First-principles data

TiRuNb2O8 in C222 by MACE-MPA-0 (machine-learned potential) (remark: doubtful: the cell and its end members may not have kept one structure) -> TiNbO4–RuNbO4 mixing energy (I-4m2 endmembers as reference) -11.28 meV per atom